First-principles data

[r2SCAN meta-GGA] Ca₄Pd [Ibam, no. 72]: calculated band gap = 0.00 eV
[r2SCAN meta-GGA] Ca3YRhO6 [R-3c]: calculated band gap = 2.61 eV
[r2SCAN meta-GGA] Cr₂SiV [P4₂/mmc, no. 131]: calculated band gap = 0.00 eV
[GW (G0W0 from r2SCAN)] Ag₅S₆Sr₂Y [C2/m, no. 12]: calculated band gap = 2.46 eV